Calculated properties

Mg2IrAl (F-43m), (210) surface; r2SCAN (remark: perhaps lowered by a distortion); surface energy 1.1 J m⁻²
bismuth indium oxide Bi₃InO₆ (R-3); r2SCAN+rVV10; bulk elastic modulus 78 GPa